When an O atom (bonded to 2 Hf at 2.10 to 2.33 Å and 2 Zr at 2.11 to 2.23 Å; 2.1 Å from the defect's centre; 3.0 Å into the orthorhombic Hf0.5Zr0.5O2 from the interface) at interstitial H (charge -1; 3.4 Å into the orthorhombic Hf0.5Zr0.5O2 from the interface) in a stack of orthorhombic Hf0.5Zr0.5O2(100) on amorphous SiO2 is calculated with r2SCAN ΔSCF on HSE06 geometries (remark: atoms' shifts narrowly missed their lab check; one small model of the interface; the alloy is an ordered stand-in), the O 1s core-level shift (CLS) referenced to the same atom in the defect-free cell is -0.25 eV.

We ran HSE06 on polar orthorhombic (Pca21) ZrO₂ with Y on 9.38% of the cation sites and V on 9.38% of the cation sites (zero external stress, random alloy modelled by one Zr₂₆Y₃V₃O₆₄ SQS) (remark: not checked against measurements; the polar phase is strongly distorted) and found that its a-axis length is 5.354 Å, its unit-cell dimension along the b axis is 5.056 Å and its c-axis lattice constant is 5.101 Å.